crystal	system	method	remark	out-of-plane polar cation–anion displacement δz in cation plane 13 [Å]	out-of-plane polar cation–anion displacement δz in cation plane 14 [Å]	out-of-plane polar cation–anion displacement δz in cation plane 15 [Å]	out-of-plane polar cation–anion displacement δz in cation plane 16 [Å]
short-circuited Al(001)/BaTiO3(001)/Al(001) capacitor with a tetragonal P4mm film	16 cation planes thick, ending in TiO2 below and BaO above, fcc Al strained to fit the film, started as one domain, polarized toward the top interface, polarity named as it started, planes counted from the interface that the polarization points away from	r2SCAN+rVV10	not checked against measurements; the film split into two opposed domains, so its polarization and field are only means; an electrode reconstructed	-0.16	-0.17	-0.20	-0.53